Calculated properties

Formula	Space group	Case	Method	Remark	Electron effective mass m* [m_0]
AlB3As4	P-43m, #215	-	rSCAN	-	0.23
CaTiO3	P4mm, #99	keeping the PbTiO3 lattice	DFT-LDA	-	0.66
In2ZnF4	I4/mmm	-	r²SCAN	-	0.42
BaAg2ZrTe4	Cmm2	+0.5% uniaxial strain along [010]	GGA-PBE	-	0.52
ordered Ge2.5Si0.5N4	R-3m, #166	-	GGA-PBEsol	-	0.40
ScInNb2O8	P2, #3	under +4.5% shear between [001] and [010]	GGA-PBE	-	1.86
Pb3Ta2O8	C2, #5	-	GGA-PBEsol	-	0.74
TlAlSiO4	P63, #173	-	DFT-LDA	doubtful	0.75